Computed values

Within transition-state theory on r²SCAN+rVV10, one NH3 molecule in compacted SiO<sub>2</sub> glass (bottleneck geometry for a single cell: centre to nearest atom of the empty glass 1.9 Å, ring composition 8 Si and 8 O, shortest guest–glass separation H···O 1.99 Å) (remark: not checked against measurements; the glass is a bond-switching model; may hold only below about 10^5 Pa; uncertain by an order of magnitude or more; a real film may be far more permeable) is found to have a log10 permeability coefficient (mol m⁻¹ s⁻¹ Pa⁻¹) for that cell at 25 °C, dilute gas of -31.1. Within transition-state theory on PBE0-D3(BJ) on r²SCAN+rVV10 geometries, one N2 molecule in Si<sub>27</sub>C<sub>18</sub>O<sub>45</sub>H<sub>54</sub> model of porous organosilicate glass (SiCOH) with two methyls for every three silicon atoms (remark: not checked against measurements; the glass is a bond-switching model; may be far too high, as there is hardly a barrier; uncertain by an order of magnitude or more; a real film may be far more permeable; in some cells a lower path may be missing, or the top is approximate, as no saddle converged, or what the saddle joins is unconfirmed) is found to have a 5-cell median of log₁₀ permeability at 25 °C in the dilute limit, with permeability in mol·m/(m²·s·Pa) of -11.2, a 5-cell median of log₁₀ permeability at 200 °C in the dilute limit, with permeability in mol·m/(m²·s·Pa) of -11.8 and a 5-cell median of log₁₀ permeability at 400 °C in the dilute limit, with permeability in mol·m/(m²·s·Pa) of -12.0. Within transition-state theory on PBE0-D3(BJ) on r²SCAN+rVV10 geometries, one Cl2 molecule in amorphous organosilicate dielectric (SiCOH) with a CH<sub>2</sub> bridge fraction of 0.25 (model composition Si<sub>32</sub>C<sub>16</sub>O<sub>48</sub>H<sub>32</sub>) (remark: not checked against measurements; the glass is a bond-switching model; may hold only below about 10^4 Pa; for the intact gas, which may also react with the glass; may be too low, as a cell with no path isn't counted; uncertain by an order of magnitude or more; a real film may be far more permeable; in some cells one of the path's saddles is unconfirmed, so the barrier may be too low) is found to have a 2-cell median of log₁₀ permeability at 25 °C in the dilute limit, with permeability in mol·m/(m²·s·Pa) of -56.6.